An I atom (bonded to Si; accepting an H bond from N) of intact adsorbed SiH2I2 on (0001) surface of β-Si₃N₄ with NH₂ and NH coverages of 6.0 and 6.0 nm⁻² (surface concentration Γ = 0.67 nm⁻²) was studied in PBEsol ΔSCF on r2SCAN+rVV10 geometries (remark: not checked against measurements), where its ΔBE(I 3d5/2) vs. I bonded to Si in SiH₂I₂(g) equals -4.00 eV.
An I atom (bonded to Ge of the surface) of reacted SiH2I2 (split into H2ISi (on Ge) and I (on Ge)) on clean (100) surface of germanium with p(2×2) ordering of buckled dimers (surface concentration Γ = 0.78 nm⁻²) was studied in r2SCAN ΔSCF on r2SCAN+rVV10 geometries (remark: not checked against measurements; other products may be lower), where its ΔBE(I 3d5/2) vs. I bonded to Si in SiH₂I₂(g) equals -2.58 eV, its initial-state I 3d5/2 chemical shift referenced to Si-bonded I in the free SiH₂I₂ molecule equals -0.40 eV and its final-state term of ΔBE(I 3d5/2) vs. gas-phase SiH₂I₂ (reference I bonded to Si) equals -2.18 eV.
Within RPBE ΔSCF on r2SCAN+rVV10 geometries, an I atom (bonded to Hf, and to Cu of the surface; one of 2 alike) of intact adsorbed HfI4 on adsorbate-free Cu (111) facet (surface concentration Γ = 1.14 nm⁻²) (remark: not checked against measurements) is found to have an I 3d5/2 core-electron binding energy shift (ΔCEBE) relative to I bound to Hf in an isolated HfI₄ molecule once the adsorbate-free substrate's work function is added of -1.89 eV.
Within r2SCAN ΔSCF on r2SCAN+rVV10 geometries, an I atom (in HfI3; bonded to Hf) of reacted HfI4 (split into HfI3 (on Hf and O) and I (on Hf)) on (1̄11)-oriented monoclinic HfO₂ after surface hydroxylation (2.3 × 10¹⁴ terminal and 2.3 × 10¹⁴ bridging OH groups/cm²) (surface concentration Γ = 0.76 nm⁻²) (remark: not checked against measurements; other products may be lower) is found to have a ΔBE(I 3d5/2) vs. I bonded to Hf in HfI₄(g) of -2.06 eV, an initial-state I 3d5/2 chemical shift referenced to Hf-bonded I in the free HfI₄ molecule of -1.20 eV and a final-state term of ΔBE(I 3d5/2) vs. gas-phase HfI₄ (reference I bonded to Hf) of -0.86 eV.
Within RPBE ΔSCF on r2SCAN+rVV10 geometries, an I atom (bonded to H, and to Co of the surface) of intact adsorbed HI on bare CoSi2(111), ending in a Si-Co-Si trilayer (coverage 0.91 per nm²) (remark: not checked against measurements; at best metastable, as a reacted form is lower) is found to have an I 3d5/2 core-electron binding energy shift (ΔCEBE) relative to I bound to H in an isolated HI molecule once the adsorbate-free substrate's work function is added of -1.73 eV.
Within PBEsol ΔSCF on r2SCAN+rVV10 geometries, an I atom (bonded to Si of the surface) of reacted HfI4 (split into HfI3 (on O) and I (on Si)) on a-SiO₂ (4.1 Si-CH₃/nm²) (surface concentration Γ = 0.69 nm⁻²) (remark: not checked against measurements; one small patch, and a learned potential made the glass; other products may be lower) is found to have a ΔBE(I 3d5/2) vs. I bonded to Hf in HfI₄(g) of -1.37 eV.
An I atom (bonded to Hf; accepting 2 H bonds from O; one of 4 alike) of intact adsorbed HfI4 on hydroxylated α-Al2O3(0001), with 15.3 bridging OH per nm² (coverage 0.73 per nm²) was studied in r2SCAN ΔSCF on r2SCAN+rVV10 geometries (remark: not checked against measurements), where its ΔBE(I 3d5/2) vs. I bonded to Hf in HfI₄(g) equals -3.45 eV, its initial-state I 3d5/2 chemical shift referenced to Hf-bonded I in the free HfI₄ molecule equals -2.61 eV and its final-state term of ΔBE(I 3d5/2) vs. gas-phase HfI₄ (reference I bonded to Hf) equals -0.84 eV.
Within PBEsol ΔSCF on r2SCAN+rVV10 geometries, an I atom (in I2Ti; bonded to Ti, and to Ir of the surface; one of 2 alike) of reacted TiI4 (split into I2Ti (on Ir) and 2 × I (on Ir)) on adsorbate-free Ir (111) facet (surface concentration Γ = 0.98 nm⁻²) (remark: not checked against measurements; other products may be lower) is found to have a core-level I 3d5/2 binding-energy shift (relative to I bonded to Ti in gaseous titanium tetraiodide, after adding the adsorbate-free surface's work function) of -0.98 eV.